Calculated properties

Formula, Symmetry, System, Functional, Remark, Result
α-Al₂O₃, R3̄c, "W_{Al}, net spin 3 μB at charge 0 and 2 μB at charge -1", HSE06 + one-dimensional multiphonon theory, "a lower electronic state was found; a lower state was found; other routes probably dominate; such values missed their lab check badly, and real capture can be far faster", "σ_n(T = 300 K) for direct multiphonon capture of an electron at a defect of charge 0 2.7e-17 cm²; σ_n(T = 150 K) for direct multiphonon capture of an electron at a defect of charge 0 4.1e-17 cm²; σ_n(T = 450 K) for direct multiphonon capture of an electron at a defect of charge 0 2.1e-17 cm²; nonradiative electron capture coefficient at room temperature, direct multiphonon emission, for a center initially in charge state 0 5.1e-10 cm³/s; activation energy of the electron capture cross-section near 300 K, charge state 0 -0.02 eV"
wet-etch step in which aqueous HF₂⁻ breaks the Ga-N bond of the GaN cluster model GaCl₂(H₂O)-NHGa(OH)₂(H₂O), -, "3 further explicit waters, etchant at 1 mol/L, a path on which the metal first binds the new group", ωB97M-V/SMD//B3LYP-D4, "this method missed its lab check; the change with temperature is unreliable; the metal has fewer neighbors than in many solids, so may react far more easily than its film; the metal may hold too few waters; ωB97M-V's barriers on metals are below measured ones; forms with a further bridge, which can be much lower, were left out", largest free energy barrier at 80 °C measured from the reactants or any preceding minimum 50.2 kJ/mol; log10(k_Eyring/s⁻¹) per bond at 80 °C with 1 mol/L etchant 5.4
proton attached to N at the 180° (213̄0) domain boundary in wurtzite-type AlN, -, "an IDB* with a kink every 2½ cells, whose step moves those kinks, charge +1, one defect per 123 Å² of wall", LDA on r2SCAN+rVV10 geometries, not checked against measurements, "domain-wall motion barrier without the defect, for the same wall area 1.448 eV"
Cl* on Si-terminated Mo₃Si(110) with N preadsorbed at a coverage of 11.8 nm⁻², -, 1.35 nm² cell, r2SCAN+rVV10//rev-vdW-DF2, "the same calculation in rev-vdW-DF2 missed its lab check on clean surfaces; the surface itself rearranges; the layer rearranges into a higher form than its reference, and a lower one may exist; the layer has a lower arrangement that the search missed; may include a further rebuilding of the surface", E_ads (negative if bound) -4.65 eV; adsorption energy penalty vs. the clean surface (positive = weaker binding) -1.30 eV
interstitial H atom in amorphous InGaSnZnO of composition In:Ga:Sn:Zn = 2:1:1:2, -, -, r2SCAN, a learned potential made the glass; not checked against measurements; the RPA puts such levels lower in energy, "sample-to-sample standard deviation of the transition level ε(+1/-1) between the lowest-energy sites of the respective charge states, with only the hydride counted at q = -1 0.19 eV"
amorphous In-Zn oxide (In:Zn = 1:2), -, "O atom (bonded to 2 In and 2 Zn; 2.46 Å from the defect) at an O vacancy (charge +2; the missing O was bonded to 2 In and 2 Zn; nearest metals Zn at 1.7 Å, In at 2.2 Å, In at 2.3 Å, Zn at 2.9 Å and Zn at 3.2 Å)", HSE06 on r2SCAN geometries, such values missed their lab check; a learned potential made the glass, C_Q(¹⁷O) 3.01 MHz
wurtzite GaN with Zn on 16.7% of the cation sites and Zr on 16.7% of the cation sites, -, "(0001) film at 0% biaxial strain, one quasi-random Ga32Zn8Zr8N48 cell, uniform polarization reversal through the layered hexagonal structure", LDA, not checked against measurements, "transition-state energy for polarization switching, relative to the initial polar state 358.4 meV per formula unit; end-point energy difference of the switching path (final minus initial) at fixed dopant arrangement -4.7 meV per formula unit; spontaneous polarization P_s (half the switched charge along c) 123.2 μC/cm2"
"Ti(OiPr)4 adsorbed on fluorinated bixbyite In2O3(111), with 3.4 bridging F per nm²", -, "coverage 0.56 per nm², intact", r2SCAN+rVV10, not checked against measurements; a bond of the surface opens, adsorption energy E_ads (negative = exothermic) -2.92 eV
α-cristobalite SiO2(101) with 4.9 single silanols per nm², -, "reaction O-Ga(NMe2)2* + H → O-Ga(NMe2)* + HNMe2 (ligand's removal by a hydrogen atom; following O-H* + Ga(NMe2)3 → O-Ga(NMe2)2* + HNMe2; the grafted Ga is bonded to one O and one OH of the surface), 1.63 nm² cell", rev-vdW-DF2//r2SCAN+rVV10, not checked against measurements; the saddle may be that of another motion, "E_a (relative to the adsorbed state) 0.11 eV; energy of the transition state above the separated reactants 0.01 eV; energy barrier of the reverse surface reaction, from adsorbed products 1.92 eV; overall reaction barrier, maximum energy rise from any state to a subsequent state, including product desorption 0.85 eV"
"ZnO (hexagonal, P63mc) with 6.25% Pb occupancy on the Zn site (2.6×10²¹ cm⁻³)", -, "periodic array of neutral dopants, at the undoped r2SCAN lattice, no spin-orbit coupling", HSE06 on r2SCAN geometries, not checked against measurements; one dopant per cell can't show mixed charge states, host-band free-carrier density normalised to the dopant density 0.00
Ge(100)-(2×1):H with one H per dimer atom, -, "etch step (*Ge)2GeBr2 + HBr(g) → (*Ge)GeBr3 + *GeH (HBr breaking the Ge-Ge back bond; once the site has reacted with 1 HBr), 1.28 nm² cell", HSE06-D3(BJ)//r2SCAN+rVV10, not checked against measurements, binding energy of the reactant to the surface (negative if bound) -0.29 eV; product energy minus the sum of the isolated reactant energies -0.25 eV
sphalerite (ZnS), -, "Al_{Zn}, in the growth that favours it most, with chemical potentials relative to the elements of -0.28 eV for Al and 0 eV for Zn", r2SCAN with HSE06 band edges, not checked against measurements, "defect formation energy ΔH_D,q (q = +1, E_F = E_V) -1.99 eV; defect formation energy ΔH_D,q (q = -1, E_F = E_V) 5.40 eV; ΔH_f (E_F = E_VBM + E_g/2) -0.30 eV"
pristine NiAl(110), -, "ordered monolayer of the carboxylic acid C3H6O2 (R-COOH → RCOO* + ½ H2, R = ethyl)", r2SCAN+rVV10 on rev-vdW-DF2 geometries, this kind of calculation missed its lab check, "surface coverage giving the lowest energy per molecule, out of 3.46 and 4.33 3.46 molecules/nm²"
Ru, Fm3̄m, "in shear on (001) along [110], other stresses relaxed", r2SCAN, past the first instability in r2SCAN, separation of the neighboring ruthenium atoms pulled apart most when sheared to 7% strain 2.753 angstrom; separation of the neighboring ruthenium atoms pulled apart most when sheared to 10.5% strain 2.799 angstrom; separation of the neighboring ruthenium atoms pulled apart most when sheared to 14% strain 2.848 angstrom; separation of the neighboring ruthenium atoms pulled apart most when sheared to 17.5% strain 2.899 angstrom; separation of the neighboring ruthenium atoms pulled apart most when sheared to 21% strain 2.954 angstrom; separation of the neighboring ruthenium atoms pulled apart most when sheared to 24.5% strain 3.010 angstrom
[Ca(C₂H₇O₇P₂)(H₂O)₅]⁺ in aqueous solution, -, "distorted pentagonal bipyramidal, singlet, ligand bound by 2 phosphoryl O, protonated at alcohol O and phosphoryl O ×3; ligand, in any protonation state: 1-hydroxyethane-1,1-diphosphonate", ωB97M-V/SMD//B3LYP-D4 with no outer waters, -, "IAO partial charge of Ca 1.76 e; IAO charge on the 1-hydroxyethane-1,1-diphosphonate ligand -0.85 e; IAO charge per coordinated H2O (avg.) 0.02 e; charge of the most positive hydrogen atom in the intrinsic atomic orbital basis 0.449 e"
Cl₂/r-SnO₂(110) (clean), -, "coverage 0.78 per nm², intact", r2SCAN+rVV10, "at best metastable, as a reacted form is lower in r2SCAN+rVV10", surface distortion energy 0.22 eV; E_def(adsorbate) 0.07 eV; interaction energy of adsorbate and substrate frozen in their adsorbed geometries -1.16 eV; nonlocal correlation contribution to the adsorption energy (dispersion) -0.26 eV; change in zero-point energy upon adsorption 0.03 eV; highest harmonic vibrational frequency of the adsorbate 415 cm^-1